According to DFT-LDA, a substitutional copper impurity at the cobalt site (site 1 of 2) in IrCo2NiAl4 in Pmmm (25% Cu doping) has a DOS within ~0.4 eV of E_F of 0.454 states/eV per atom, a net spin magnetic moment per cell of 0.000 Bohr magnetons and a maximum atom-resolved spin moment of 0.001 Bohr magnetons.
When undoped CsGeI3 (R3m) is measured, the band gap is 1.63 eV. At the DFT (PBEsol) level, the neutral iodine vacancy in rhombohedral perovskite cesium germanium triiodide (45 atoms per supercell) shows a theoretical max. energy gap near E_F of 0.579 eV and a theoretical occupied-unoccupied gap of 0.000 eV.
Measurements on HfN (Fm-3m) find a formation enthalpy of -88.2 kcal/mol (B1, 298 K). According to DFT (PBEsol), rock-salt hafnium nitride (remark: doubtful: it includes the strain energy of another functional's geometry) has an enthalpy of formation of -2.15 eV atom⁻¹.
At the DFT (PBEsol) level, the neutral iodine vacancy in a sheet of LaCI (24 atoms per supercell) (remark: doubtful) shows a work function of 4.14 eV.